Computed values

We ran r²SCAN+rVV10 on the etch step (*O)3SiF + CF4(g) → (*O)2SiF2 + *OCF3 (CF4 breaking the Si-O back bond) on a-SiO2 (4.1 OH/nm²) (Si site, starting coordination 1 F (1.56 Å) + 3 O (1.61, 1.62, 1.63 Å), rupture of the 1.63 Å bond, lateral cell area 1.45 nm²) (remark: this method missed its lab check on barriers; one patch of a glass that a learned potential made; one site of one small amorphous model; the surface is metastable, as it has a lower form) and found that its E_act (adsorbed reactants → TS) is 3.00 eV, its energy of the transition state with respect to the infinitely separated reactants is 2.39 eV, its Ea,rev is 4.13 eV and its overall activation energy (maximum energy increase from any state to any subsequent state) is 3.00 eV.

We ran HSE06-D3(BJ)//r²SCAN+rVV10 on the reaction H* + H* → H2(g) (recombinative desorption; both atoms leave one Si atom) with both atoms from the first of two neighbouring top atoms that aren't dimerised (SiH-H and SiH-H) on H-covered Si(001)-2×1, strained by −3.0% in its plane (A = 2.22 nm² per surface cell) (remark: r2SCAN+rVV10 missed its lab check on barriers) and found that its ΔE‡ is 2.00 eV, its activation energy of the reverse reaction starting from the adsorbed products is 0.42 eV and its overall barrier height, largest energy difference between any state and a later, higher one, counting desorption is 2.00 eV.